Computed values

With HSE06, we obtain for Cd4MnS4Se (space group I-4) an E$_{form}$ of -0.86 eV per atom.

With r2SCAN+SOC, we obtain for $\mathrm{V_{Zr}}^{×}$ (next to 1 Bi and 11 Zr) in tetragonal BiZr$_8$ (space group No. 139) (27 atoms per supercell) a DOS near E$_F$ (about ±0.4 eV) of 1.128 states/eV per atom.

Calculations on monoclinic Ge$_5$Si$_6$Sn$_5$ (space group No. 8) with PET-OMat-S (machine-learned potential) yield an E$_{form}$ of 0.14 eV per atom.

Calculations on Au substituting for Ni in Pd2Ni2GeSi (space group P4mm) (1 in 8) with r²SCAN yield a substitution energy E$_{sub}$ of 1.80 eV.

With LDA, we obtain for a (11$\bar{2}$0) slab of trigonal PtSeTe (space group No. 156) (5.9 Å slab) (remark: doubtful: it includes the strain energy of another functional's geometry) a surface formation energy of 1.06 J/m2.

Calculations on tetragonal O$_3$PbTi with HSE06 yield a theoretical largest eigenvalue gap in the neighborhood of the Fermi level of 3.210 eV and a theoretical E$_{gap}$ (HOMO-LUMO) of 3.210 eV.

Calculations on $\mathrm{Bi_{As}}$ (6-fold site) in orthorhombic As$_2$SeZn$_4$ (space group No. 63) (1-in-8 replacement) with LDA yield a theoretical E$_{gap}$ (HOMO-LUMO) of 0.135 eV.

With mTASK, we obtain for the (0001) surface of Mg2PtSn (space group P63/mmc) (16.9 Å film) (remark: doubtful) a DOS near E$_F$ (about ±0.2 eV) of 0.227 states/eV per atom.

Calculations on $\mathrm{P_{In}}^{×}$ (site 4 of 4) in orthorhombic As$_2$In$_8$P$_5$Sb (space group No. 38) (32-atom simulation cell, with respect to the elemental phases) with HSE06 (remark: doubtful: it includes the strain energy of another functional's geometry) yield an E$_{form}$ of 3.05 eV.

Calculations on a (11$\bar{2}$0)-oriented film of Au$_4$BaLa (thickness t ≈ 7 Å (ordered-cell indices)) with HSE06 yield a theoretical VBM–CBM gap of 0.00 eV.

Calculations on a (11$\bar{2}$0) slab of rhombohedral Be$_2$Se$_5$Zn$_3$ (space group No. 160) (5.8 Å slab) with sX-LDA yield a theoretical smallest direct gap of 2.811 eV.

Calculations on tetragonal Cs$_4$K$_4$Se$_3$Te (space group No. 107) with PBEsol yield an incompressibility of 15 GPa.

With HSE06, we obtain for Cr substituting for Rh in Rb2K2RhO4 (space group C2/m) (1 in 4) a theoretical E$_{gap}$ (HOMO-LUMO) of 1.195 eV, a cell spin magnetic moment of 9 μB and a maximum local spin moment of 1.533 μB.

Calculations on a (110) slab of monoclinic Fe$_2$Nb$_2$O$_7$ (space group No. 12) (10.0 Å slab) with PBEsol+DMFT yield a maximum PM-phase persistent d-shell moment of 3.837 μB and a largest instantaneous d-electron local moment of 3.861 μB.

With HSE06, we obtain for monoclinic AsFe$_2$Pt$_2$Sb$_3$Zr$_4$ (space group No. 5) an E$_{form}$ of -0.76 eV per atom.

Calculations on $\mathrm{Li_{Cr}}$ in cubic CrN (1-in-16 replacement) with r²SCAN (remark: not the ground state) yield a lattice constant a of 4.164 Å, an avg. dopant–NN distance (6 neighbors) of 2.152 Å and a relative change in volume per atom of -1.346 %.

Calculations on Co substituting for Ti in a sheet of TiZrTaSe6 (1 in 4) with optPBE-vdW (remark: doubtful: it includes the strain energy of another functional's geometry) yield a substitution energy E$_{sub}$ of 2.95 eV.

Calculations on $\mathrm{Ge_{C}}$ (site 4 of 8) in trigonal C$_8$MoSi$_3$Ta$_4$ (space group No. 156) (1-in-24 replacement) with r²SCAN yield an avg. dopant–NN distance (4 neighbors) of 2.775 Å and a relative change in volume per atom of 1.248 %.

Calculations on $\mathrm{W_{Cu}}$ in L12 AuCu$_3$ (space group No. 221) (1-in-24 replacement) with MS1 (remark: doubtful: it includes the strain energy of another functional's geometry) yield a substitution energy E$_{sub}$ of 2.30 eV.

Calculations on Ge2SbSe3 (space group P21/m) with r2SCAN+rVV10 yield a mean bond length at the Se site for 2-fold coordination of 2.537 Å.

Calculations on $\mathrm{Pd_{Ag}}$ (site 1 of 2) in trigonal AgBa$_2$ (space group No. 157) (1-in-9 replacement) with r²SCAN yield a lattice constant a of 9.110 Å, a unit-cell parameter c of 5.214 Å, an avg. dopant–NN distance (9 neighbors) of 3.503 Å and a relative change in volume per atom of -1.679 %.

Calculations on the (100) surface of HfO2 (space group P42/nmc) (7.1 Å film) with PBEsol yield an E$_{vac}$ − E$_{CBM}$ of 2.03 eV. Measurements on HfO2 (phase not stated) find an electron affinity of 2.7 eV.

With PBEsol, we obtain for a neutral Al vacancy in TaWMo4Al2 (space group R-3m) (32-atom cell) a DOS near E$_F$ (about ±0.4 eV) of 0.668 states/eV per atom.

Calculations on $\mathrm{Li_{i}}^{×}$ in orthorhombic As$_2$Ga$_3$InP$_2$ (space group No. 38) (32 atoms per supercell) with r²SCAN yield a largest displacement magnitude among host-lattice atoms of 0.092 Å.

With HSE06, we obtain for $\mathrm{S_{O}}$ (site 1 of 8) in monoclinic Ge$_2$HfO$_8$Ti (space group No. 6) (x_S = 12.5%) (remark: doubtful: the cells may differ in a second way, such as a distortion that only some of them made, so their differences needn't come from the stated change) an avg. dopant–NN distance (3 neighbors) of 2.376 Å.

Calculations on monoclinic SSe$_4$Sn$_5$ (space group No. 12) with PBEsol yield a lowest zone-center optical phonon frequency (negative if imaginary) of 32.88 cm⁻¹.

With r²SCAN, we obtain for monoclinic CdS$_2$Se$_2$Zn$_3$ (space group No. 8) a conduction-band effective mass of 0.15 m_e.

With HISS, we obtain for monoclinic HfSe$_3$TeZr (space group No. 12) a theoretical smallest direct gap of 0.643 eV.

With vdW-DF-cx, we obtain for a (010) slab of triclinic Bi$_5$InMg$_6$ (space group No. 2) (6.5 Å slab) (remark: doubtful: it includes the strain energy of another functional's geometry) a surface formation energy of 0.66 J/m2.

Calculations on $\mathrm{Mn_{V}}$ (next to 3 Ge and 7 Si) in orthorhombic Ge$_3$Mo$_2$Si$_5$V$_2$ (space group No. 38) (1-in-6 replacement) with PBEsol yield a DOS near E$_F$ (about ±0.4 eV) of 0.339 states/eV per atom.

With r²SCAN, we obtain for a neutral P-on-Pb antisite in KPbP (space group P63mc) (24-atom cell) a theoretical E$_{gap}$ (HOMO-LUMO) of 0.000 eV.

Calculations on $\mathrm{Si_{Ga}}$ (site 6 of 7) in rhombohedral AsGa$_7$P$_6$ (space group No. 160) (1-in-21 replacement) with PBEsol+D3(BJ) (remark: doubtful: it includes the strain energy of another functional's geometry) yield a substitution energy E$_{sub}$ of 1.32 eV.